First-principles data

C_O-H complex near the a-Al2O3/a-InGaZnO4 interface, a-InGaZnO4 side of interface 1, d = 1.2 Å / HISS (remark: one site in one model; includes a wider rearrangement of the stack; an unsure charge correction; its depth differs with its charge; the passivant doesn't stay bonded at the defect; not checked against measurements) / binding energy (positive if bound) relative to a free H atom (charge +6 before and after): 1.57 eV / binding energy (positive if bound) relative to a free H atom (Fermi level at the VBM of amorphous InGaZnO4): 5.52 eV / binding energy (positive if bound) relative to a free H atom (Fermi level at mid-gap of amorphous InGaZnO4): 3.74 eV
(V_O + H) near the interface of amorphous SiO2 with overlying monoclinic HfO2(001), 0.7 Å from interface 1, on the monoclinic HfO2 side / r²SCAN (remark: one site in one model; the defect moves or rebonds away from this site; the passivant doesn't stay bonded at the defect; includes a wider rearrangement of the stack; its depth differs with its charge; not checked against measurements) / binding energy (positive if bound) relative to a free H atom (Fermi level at the VBM of monoclinic HfO2): 4.64 eV / binding energy (positive if bound) relative to a free H atom (Fermi level at mid-gap of monoclinic HfO2): 2.34 eV
B_C + H near the SiO2/4H-SiC interface on the (11-20) face, interface 1, 2.2 Å inside the 4H-SiC / HISS (remark: one site in one model; not checked against measurements) / binding energy (positive if bound) relative to a free H atom (charge -1 before and after): 1.02 eV / binding energy (positive if bound) relative to a free H atom (Fermi level at mid-gap of 4H-SiC): 2.72 eV / binding energy (positive if bound) relative to a free H atom (Fermi level at the CBM of 4H-SiC): 1.02 eV
H-decorated V_N near the interface between Si3N4 and the polar Al0.25Ga0.75N surfaces, 1.4 Å into amorphous Si3N4 from interface 2 (N face, (000-1), of Al0.25Ga0.75N) / HISS (remark: one site in one model; the passivant doesn't stay bonded at the defect; its depth differs with its charge; not checked against measurements) / binding energy (positive if bound) relative to a free H atom (Fermi level at the VBM of Al0.25Ga0.75N): 6.52 eV / binding energy (positive if bound) relative to a free H atom (Fermi level at mid-gap of Al0.25Ga0.75N): 4.22 eV
N_O-H complex near the a-Al2O3/a-InGa3Zn2O8 interface, a-InGa3Zn2O8 side of interface 1, d = 2.5 Å / r²SCAN (remark: one site in one model; includes a wider rearrangement of the stack; the passivant doesn't stay bonded at the defect; not checked against measurements) / binding energy (positive if bound) relative to a free H atom (charge +1 before and after): 3.71 eV
C on Ga's site with added H near the interface of Si3N4 on the polar faces of GaN, 3.7 Å deep in GaN, interface 1, Ga-face (0001) GaN/Si3N4 / HISS (remark: one site in one model; not checked against measurements) / binding energy (positive if bound) relative to a free H atom (charge 0 before and after): 3.88 eV / binding energy (positive if bound) relative to a free H atom (Fermi level at the CBM of GaN): 3.88 eV